DFT results

DFT (r2SCAN) gives strontium cadmium tin oxide (SrCdSnO$_{4}$) [P2$_{1}$/c] a calculated band gap of 1.98 eV.